compound, system, theory, remark, change in adsorption energy from the clean surface (positive if weaker) [eV]
MoO2Cl2 on Mo(110) with 3.6 preadsorbed CH3 per nm², 1.12 nm² cell, optB88-vdW//rev-vdW-DF2, the same calculation in rev-vdW-DF2 missed its lab check on clean surfaces; it may split as it lands, 0.23
NH2NH on the hfac-covered Rh(111) surface (1.3 hfac nm⁻²), "1.57 nm² cell, hfac: hexafluoroacetylacetonate", r2SCAN+rVV10//rev-vdW-DF2, the same calculation in rev-vdW-DF2 missed its lab check on clean surfaces; the slab's lower magnetic state isn't used; the clean surface's cell may differ in width, -0.31
SiH2Cl2 adsorbed on Si-terminated PtSi(011) (axes b < a < c) precovered with 17.7 Pt per nm², 1.58 nm² cell, optB88-vdW//rev-vdW-DF2, the same calculation in rev-vdW-DF2 missed its lab check on clean surfaces; an adsorbed state may be short-lived; it may split as it lands; it binds differently on the clean surface, -0.26
atomic I adsorbed on Co/Si-terminated CoSi(100) precovered with 3.2 Me-amd per nm², "1.56 nm² cell, Me-amd: N,N'-dimethylacetamidinate", RPBE//rev-vdW-DF2, the same calculation in rev-vdW-DF2 missed its lab check on clean surfaces; the layer has a lower arrangement that the search missed; the clean surface's cell may differ in width, 0.70
RuO(chd) adsorbed on Ru(10-15) precovered with 11.8 O per nm², "1.35 nm² cell, chd: 1,3-cyclohexadiene", r2SCAN+rVV10//rev-vdW-DF2, "the same calculation in rev-vdW-DF2 missed its lab check on clean surfaces; the layer rearranges into a higher form than its reference, and a lower one may exist; an adsorbed state may be short-lived; the search may have missed a lower arrangement of the layer; it binds differently on the clean surface", 3.52
AlCl3 adsorbed on Al-terminated RuAl(100) precovered with 13.0 F per nm², 1.07 nm² cell, r2SCAN+rVV10//rev-vdW-DF2, "the same calculation in rev-vdW-DF2 missed its lab check on clean surfaces; the surface itself rearranges; the layer rearranges into a higher form than its reference, and a lower one may exist; it binds differently on the clean surface", 0.90
adsorbed H2O on Ir(211) (cyclopentadienyl precoverage 1.6 nm⁻²), 1.82 nm² cell, rev-vdW-DF2, this method missed its lab check on clean surfaces; the clean surface's cell may differ in width, 0.08
adsorbed Si2H6 on the silicon-terminated (10-12) surface of TaSi2 already bearing 7.9 CH3 per square nanometer, 1.53 nm² cell, r2SCAN+rVV10//rev-vdW-DF2, the same calculation in rev-vdW-DF2 missed its lab check on clean surfaces; the surface itself rearranges; an adsorbed state may be short-lived; it may split as it lands; an adsorbate has partly split; the layer has a lower arrangement that the search missed; it binds differently on the clean surface, 1.30
Ni(iPr-dad)2 adsorbed on Ni/Si-terminated NiSi(111) precovered with 3.9 CH3 per nm², "1.54 nm² cell, iPr-dad: 1,4-diisopropyl-1,4-diazabutadiene", rev-vdW-DF2, this method missed its lab check on clean surfaces; it binds differently on the clean surface, 0.96
Co(tmeda)Cl2 adsorbed on Si-terminated CoSi2(111) precovered with 5.4 CH3 per nm², "1.49 nm² cell, tmeda: tetramethylethylenediamine", optB88-vdW//rev-vdW-DF2, the same calculation in rev-vdW-DF2 missed its lab check on clean surfaces; the surface itself rearranges; an adsorbed state may be short-lived; the clean surface was searched harder than the layer, 0.09
Mo(CO)6 on the Si-terminated tetragonal MoSi2(112) surface at an initial Cl coverage of 6.1 atoms/nm², 1.65 nm² cell, rev-vdW-DF2, this method missed its lab check on clean surfaces; the surface itself rearranges; an adsorbed state may be short-lived; the search may have missed a lower arrangement of the layer; may include a further rebuilding of the surface; it binds differently on the clean surface, 0.03
Al(CH3)3 adsorbed at 6.6 I nm⁻² precoverage on the Al-terminated γ-TiAl(110) surface, 1.37 nm² cell, r2SCAN+rVV10//rev-vdW-DF2, the same calculation in rev-vdW-DF2 missed its lab check on clean surfaces; the surface itself rearranges; an adsorbed state may be short-lived; may include a further rebuilding of the surface; the slab's lower magnetic state isn't used; it binds differently on the clean surface, 0.64
AlH3(N(CH3)3) adsorbed on Al/Sc-terminated Al3Sc(111) precovered with 5.2 I per nm², 1.16 nm² cell, rev-vdW-DF2, "this method missed its lab check on clean surfaces; the layer rearranges into a higher form than its reference, and a lower one may exist; an adsorbed state may be short-lived; it may split as it lands", 0.32
Ti(N(CH3)2)2Cl2 adsorbed on Al-terminated Al3Ti(110) precovered with 5.0 C2H5 per nm², 1.4 nm² cell, rev-vdW-DF2, this method missed its lab check on clean surfaces; it binds differently on the clean surface, 1.66
adsorbed TaCl5 on the aluminum-terminated (110) surface of Al3Ta already bearing 5.0 C2H5 per square nanometer, 1.4 nm² cell, rev-vdW-DF2, this method missed its lab check on clean surfaces; it binds differently on the clean surface, 1.88
adsorbed SiHCl3 on the silicon-terminated (110) surface of Mo3Si already bearing 3.7 N(CH3)2 per square nanometer, 1.35 nm² cell, RPBE//rev-vdW-DF2, the same calculation in rev-vdW-DF2 missed its lab check on clean surfaces; the search may have missed a lower arrangement of the layer; it binds differently on the clean surface, 0.05
AlH3(N(CH3)3) adsorbed on Al-terminated θ-CuAl2(001) precovered with 1.1 iPr-amd per nm², "1.83 nm² cell, iPr-amd: N,N'-diisopropylacetamidinate", optB88-vdW//rev-vdW-DF2, the same calculation in rev-vdW-DF2 missed its lab check on clean surfaces; the clean surface's cell may differ in width, 0.27